Calculated properties

The B_{Ga}–Sc_{Ga} complex in GaN (charge +1, spin 1/2, about Cs symmetry, nucleus: Ga with 4 N at 1.94 to 1.95 Å, 3.49 Å from the atom with the most spin) was studied in HSE06 (remark: the isotropic part lacks core polarization), where its ⁶⁹Ga A-tensor eigenvalue of least magnitude equals -8.08 MHz, its gallium-69 hyperfine parameter along the principal axis of second-strongest coupling equals -9.30 MHz and its gallium-69 hyperfine parameter along the principal axis of strongest coupling equals -9.65 MHz.
Within HSE06-D3(BJ)//r2SCAN+rVV10, the ligand transfer F* + Ga(NMe2)3 → NMe2* + GaF(NMe2)2, which hands NMe2 to a top Al atom (originally bonded to 5 F) on α-AlF3(01-12), five-coordinated site (1.92 nm² cell) (remark: r2SCAN+rVV10 missed its lab check on barriers; a higher saddle may lie on the way; a lower path may exist; other bonds change too; the saddle may be that of another motion) is found to have an effective barrier including desorption, defined as the largest rise from any state to a later state of 3.86 eV.
A surface O atom (bonded to Si, and to W of the adsorbate; 0.4 Å below the adsorbate-free surface's top heavy atom) beside the adsorbed product of the step O-WCl3(OH)* + H2O → O-WCl2(OH)2* + HCl (earlier: WCl5 binds at O-H and loses Cl as HCl, then H2O replaces the grafted group's Cl with OH, releasing HCl) on α-cristobalite SiO2 (101) with silanol number α_OH = 4.9 nm⁻² (single silanols) (coverage 0.61 per nm²) was studied in PBEsol ΔSCF on r2SCAN+rVV10 geometries (remark: its lab check passed, but had no case like this; the product may have lower forms), where its BE(O 1s) relative to E_vac of the surface prior to adsorption (single-line experimental calibration) equals 537.54 eV and its O 1s binding energy shift relative to the substrate peak equals -0.40 eV.
a (101) superlattice of rutile TiO2 and SnO2 (3 and 1 cation planes in turn, stress-free, space group Pc, the ideal rutile cell's axes) was studied in PBEsol (remark: not checked against measurements; the rutile cell can't hold a distortion that may lower it), where its a-axis length equals 4.643 Å, its b lattice parameter equals 4.648 Å, its c lattice parameter equals 3.021 Å, its V per formula unit equals 32.60 Å3 and its maximum lattice angle deviation from 90° equals 0.1 degrees.
Te on As's site in zinc-blende GaAs (F-43m) (in its lowest form at each charge) was studied in HSE06, where its ΔE_f (q = +1, E_F = E_VBM) at a hydrostatic volume change ΔV/V_0 = -1.5% equals 93 meV, its ΔE_f (q = +1, E_F = E_VBM) at a hydrostatic volume change ΔV/V_0 = +1.5% equals -90 meV, its formation energy at -2% (001) biaxial strain relative to the unstrained crystal, charge state +1, Fermi level at the valence band maximum equals 223 meV, its formation energy at +2% (001) biaxial strain relative to the unstrained crystal, charge state +1, Fermi level at the valence band maximum equals -1 meV, its ΔE_f (q = +1, E_F = E_VBM) at -1% strain under uniaxial stress along [110] equals 94 meV and its ΔE_f (q = +1, E_F = E_VBM) at +1% strain under uniaxial stress along [110] equals 0 meV.
Within rev-vdW-DF2, SiH3 adsorbed on Si-terminated tetragonal MoSi2(112) precovered with 3.6 (Cp) per nm² (1.65 nm² cell) (remark: the layer rearranges into a higher form than its reference, and a lower one may exist; the search may have missed a lower arrangement of the layer) is found to have a net QTAIM charge on the adsorbate of -0.35 e, a Δφ on adsorption of -0.03 eV and a highest harmonic vibrational frequency of the adsorbate of 2184 cm-1.
A W_{i} center in baddeleyite-type HfO2 (net spin 1 μB at charge -3 and 0 μB at charge -4) was studied in HSE06 (remark: one charge is never the lowest (negative U)), where its ΔQ (-3/-4) equals 6.59 amu^½ Å and its largest atomic displacement between the -3 and -4 charge states equals 0.38 Å.
An N atom (bonded to H and 2 Si, and to Si of the surface) of intact adsorbed SiMe3(NHSiMe3) on bare (010) surface of NiSi (space group Pnma, b < a and b < c) (coverage 0.44 per nm²) was studied in RPBE ΔSCF on r2SCAN+rVV10 geometries (remark: not checked against measurements; the thin slab distorts; the surface is metastable, as it has a lower form; at best metastable, as a reacted form is lower), where its core-level N 1s binding-energy shift (relative to N bonded to H and 2 Si in gaseous SiMe3(NHSiMe3), after adding the adsorbate-free surface's work function) equals 0.96 eV.
the bimolecular gas-phase exchange WOF4 + Al(CH3)2Cl → WOClF3 + Al(CH3)2F was studied in ωB97M-V//ωB97X-D3(BJ) (remark: not checked against measurements), where its enthalpy of reaction at 298 K equals 4.5 kJ/mol, its reaction Gibbs energy Δ_rG at 100 °C and 1 bar equals -0.6 kJ/mol, its reaction Gibbs energy Δ_rG at 200 °C and 1 bar equals -1.9 kJ/mol, its reaction Gibbs energy Δ_rG at 300 °C and 1 bar equals -3.2 kJ/mol and its reaction Gibbs energy Δ_rG at 400 °C and 1 bar equals -4.6 kJ/mol.
an H interstitial near where HfO2 meets the (110) face of GaAs (5.4 Å into the amorphous HfO2 from interface 1, the upper (110) face of GaAs against HfO2, bonded to 1 O at charge +1, bonded to 2 Hf at charge -1, Fermi level at the VBM of GaAs, against H2 molecules) was studied in HSE06 (remark: one site in one model; not checked against measurements), where its formation energy of the defect with charge q = +1 equals 0.45 eV and its formation energy of the defect with charge q = -1 equals 0.72 eV.
Within r2SCAN+rVV10, a surface Ir atom (bonded to 9 Ir, and to O of the adsorbate; 1.2 Å below the adsorbate-free surface's top heavy atom) beside intact adsorbed EtCOOH on O-covered Ir(111) (0.25 ML, fcc sites, 2×2) (coverage 0.98 per nm²) (remark: at best metastable, as a reacted form is lower) is found to have a length of the shortest iridium–iridium bond of 2.70 Å, a longest Ir–Ir bond length of 2.74 Å and an Ir(surface)-O(adsorbate) bond distance of 2.11 Å.
Within DD-RSH-CAM, a N_{i} center in rhombohedral Bi2Se3 (No. 166) is found to have a N–Se nearest-neighbour bond length for charge +3 of 1.66 Å, a N–Se nearest-neighbour bond length for charge +2 of 1.72 Å and a N–Se nearest-neighbour bond length for charge -1 of 1.86 Å.
Within HSE06+D3(BJ), an interstitial O atom close to the interface of amorphous HfO2 with single-layer MoS2 (5.5 Å into the amorphous HfO2 from interface 1, bonded to 1 Hf + 1 O at charge +1, bonded to 3 Hf at charge -2) (remark: one site in one model; the defect moves or rebonds away from this site; its depth differs with its charge) is found to have a total spin moment in charge state -1 of 1 μ_B, a shortest bond length of the O atom, to Hf, charge state -1 of 2.001 Å, an IAO atomic charge of O for the defect in charge state -1 of -0.75 e and a Hirshfeld spin population of the most spin-polarized atom, O, charge state -1 of 0.52 μ_B.
Within HSE06, Mg on Si's site next to Ti on Si's site in beta-Si3N4 (P63/m) (charge -1, spin 1/2, about C1 symmetry, nucleus: N with 2 Si at 1.74 Å and 1 Mg at 2.02 Å, with the most spin) is found to have a p-orbital spin population in the atom's PAW sphere of 0.489 electrons.
Within TASK, N_O near the a-Al2O3/a-InGaZnO4 interface (5.2 Å into the amorphous Al2O3 from interface 2, at a site bonded to 3 Al) (remark: one site in one model; includes a wider rearrangement of the stack; not converged with the cell's size; an unsure charge correction; the same calculation in HSE06 missed its lab check) is found to have a U_eff (q = +2) of 0.02 eV.
Within HISS, oxygen vacancy near the interface of (0001)-oriented GaN with Al2SiO5 (4.8 Å into the amorphous Al2SiO5 from interface 2, the N face, (000-1), of GaN against Al2SiO5, at a site bonded to 3 Al) (remark: one site in one model; includes a wider rearrangement of the stack; not converged with the cell's size; a lower structure may be missing; the same calculation in HSE06 missed its lab check) is found to have a U_eff (q = +1) of -1.93 eV.
Hf at the Σ13 (320) symmetric tilt grain boundary about [001] in fcc Cu (substituting for Cu 2.7 Å from the boundary plane, one solute atom per 0.69 nm²) was studied in r2SCAN (remark: this method missed its lab check), where its E_seg relative to a substitutional site in bulk Cu (negative if bound) equals -0.76 eV.
An O atom (bonded to 4 In at 2.06 to 2.35 Å) (the higher in coupling of 2 such) in a-In–Ga–Zn–O with cation ratio In:Ga:Zn = 4:1:1 (defect-free, quenched sample 5) was studied in r2SCAN with semicore states (remark: such values missed their lab check; a learned potential made the glass), where its ¹⁷O quadrupolar coupling constant C_Q equals -1.58 MHz.
The reaction Si-O + NH3 → Si-NH2 + H-O of one molecule with one Si-O bond in CaMgSi2O6 in the amorphous state (at one 1.62 Å bond picked for a low transition state, with the attacked Si bonded to 4 O, and the leaving O to 1 Si, 2 Mg and 1 Ca at angles of 77°, 96° and 147° to the bond) was studied in PBE0-D3(BJ) on r2SCAN+rVV10 geometries (remark: a learned potential made the glass; the attacked bond doesn't fully break), where its calculated HOMO–LUMO gap of the product cell at Γ equals 5.80 eV.
A surface W atom (bonded to 10 W, and to F and B of the adsorbate; 0.1 Å above the adsorbate-free surface's top heavy atom; one of 3 alike) beside intact adsorbed BF3 on clean W(110) (coverage 0.88 per nm²) was studied in r2SCAN ΔSCF on r2SCAN+rVV10 geometries (remark: its lab check passed, but had no case like this), where its binding energy of the W 4f7/2 photoemission line (zero at the Fermi level, calibrated using one measured line) equals 31.39 eV, its W 4f7/2 binding energy shift relative to the substrate peak equals 0.00 eV, its W 4f7/2 CLS in the initial-state approximation, relative to the substrate peak equals 0.17 eV and its ΔBE_final(W 4f7/2) vs. substrate peak equals -0.17 eV.
Within r2SCAN, an O atom (bonded to 3 In; to 4 In without the defect; 1.56 Å from the defect) at interstitial H (charge -1; as a hydroxyl; nearest metals In at 2.5 Å, In at 2.6 Å, In at 2.8 Å, In at 2.9 Å and In at 3.3 Å) in In2O3 in the amorphous state (remark: such values missed their lab check; a learned potential made the glass; it may ionize in a larger cell; metals trap two of the electrons, and in HSE06 such forms are almost never as stable as charge +1) is found to have a ¹⁷O quadrupolar coupling constant C_Q of 2.16 MHz and an electric-field-gradient (EFG) asymmetry η of 0.43.
gaseous GaCl2(iPr-amd) (name: dichloro(N,N'-diisopropylacetamidinato)gallium) was studied in binary-encounter-Bethe (BEB) theory on Hartree-Fock orbitals with an ωB97M-V threshold (remark: not checked against measurements), where its total electron-impact ionization cross section at 70 eV equals 31.4 Å², its total electron-impact ionization cross section at 100 eV equals 30.9 Å², its total electron-impact ionization cross section at 200 eV equals 24.9 Å², its total electron-impact ionization cross section at 500 eV equals 14.8 Å² and its total electron-impact ionization cross section at 1000 eV equals 9.08 Å².
The B_{i}–V_{Al} complex in Al (No. 225) was studied in RPBE (remark: not checked against measurements), where its ΔE_f relative to the most stable B site equals 0.68 eV.
Within DD-RSH-CAM + a hydrogenic model with r2SCAN's band mass, a Li_{i} center in AlGa3P4 (No. 215) (an ordered alloy) (remark: a lower state may be missing; this method missed its lab check) is found to have a donor level (0/+) above E_v of 2.33 eV and a donor level (0/+) below E_c of 0.04 eV.
The 11 non-hydroxyl O atoms (those within 4 Å of the defect) at interstitial H (charge +1; as a hydroxyl; nearest metals Zn at 2.4 Å, Zn at 2.4 Å, Zn at 2.6 Å, Zn at 2.6 Å and In at 2.7 Å) in amorphous In-Zn oxide (In:Zn = 1:5) was studied in r2SCAN (remark: not checked against measurements; a learned potential made the glass; without the cell's charged background, about 0.2 eV higher per unit of positive charge), where its mean initial-state ΔE_B(O 1s) relative to the same atoms with no defect equals 0.08 eV.
An O atom (bonded to 3 Ga; 3.08 Å from the defect) at an O vacancy holding one H (charge -1; as H on metal; the missing O was bonded to 3 Ga; nearest metals Ga at 1.8 Å, Ga at 1.8 Å, Ga at 1.9 Å, Zn at 3.6 Å and Ga at 3.6 Å) in amorphous Ga-Zn mixed oxide with a molar Ga-to-Zn ratio of 5:1 was studied in HSE06 on r2SCAN geometries (remark: such values missed their lab check; a learned potential made the glass; metals trap two of the electrons), where its ¹⁷O quadrupolar coupling constant C_Q equals 5.59 MHz.
An Ag_{Hf} center in ZrHfO4 (No. 7) (polar orthorhombic phase, Hf and Zr in alternate (001) planes, charge 0, spin 1/2, about C1 symmetry, nucleus: Hf with 8 O at 2.04 to 2.69 Å, 2.69 Å from the atom with the most spin) was studied in HSE06 (remark: hardly checked against measurements for such a metal; the isotropic part lacks core polarization), where its smallest-magnitude principal value of the ¹⁷⁷Hf hyperfine tensor equals -8.25 MHz, its ¹⁷⁷Hf principal hyperfine coupling constant (middle by magnitude) equals -8.92 MHz and its principal component of A(¹⁷⁷Hf) with the largest absolute value equals -9.89 MHz.
Within rev-vdW-DF2, the ring species CH(SiH3)CHCHCHCH adsorbed on HfSi(210) with Si as the outermost layer (b axis shortest, a axis longest) is found to have a minimum adsorbate–surface Si–Hf distance of 2.76 Å, a minimum Si-Si bond length between adsorbate and surface of 2.82 Å, a minimum adsorbate–surface H–Hf distance of 1.96 Å, a minimum adsorbate–surface C–Hf distance of 2.64 Å, a maximum Si-H bond length within the adsorbate of 1.66 Å and an internal Si-C bond length of the adsorbate of 1.98 Å.
Within RPBE + harmonic transition-state theory on rescaled r2SCAN geometries and vibrations, interstitial P (P_{i}) diffusion in TiSi (No. 62) (in the fastest direction, along [010], under 1 bar of P2, as if the solution stayed dilute and no compound formed) (remark: not checked against measurements) is found to have a log₁₀ of the permeability Φ (atoms m⁻¹ s⁻¹) at 100 °C of -31.1, a log₁₀ of the permeability Φ (atoms m⁻¹ s⁻¹) at 400 °C of -9.7 and a log₁₀ of the permeability Φ (atoms m⁻¹ s⁻¹) at 800 °C of 0.4.
The bound Ar–vacancy pair, with the vacancy on the Si site, in TiSi2 (No. 63) (the lowest of the inequivalent Si sites, Ar next to 4 Ti and 8 Si) was studied in RPBE on rescaled r2SCAN geometries (remark: not checked against measurements; the lowest interstitial has a host atom off its site, which may take a high barrier to reach; the small cell strains the interstitial, raising its energy; includes the vacancy's move to another kind of site), where its binding energy of interstitial argon to the vacancy excluding ZPE (positive for attraction) equals 4.37 eV and its zero-point-corrected vacancy binding energy E_bind of interstitial Ar (ZPE from r2SCAN, positive when binding is favorable) equals 4.38 eV.
Within ωB97M-V/SMD//B3LYP-D4 with 12 explicit outer waters, the aqueous half-reaction [Ti(NH3)(H2O)6]⁴⁺ + e⁻ ⇌ [Ti(NH3)(H2O)5]³⁺ + H2O (remark: the method's mean absolute error on like measurements is 0.19 V) is found to have a standard potential E° vs. SHE of 1.20 V.
a parallel bilayer of GaSe-type AlSe on SnS2 in AbC CaaC stacking (sites lettered from the bottom, anions in capitals, strained to a common lattice) was studied in LDA (remark: not checked against measurements), where its energy relative to AbC AbbA stacking equals 65.64 meV per unit cell, its d_int (distance between the layers' facing atomic planes) equals 3.728 Å and its electrostatic potential offset between vacuum plateaus (top minus bottom) equals 23.7 mV.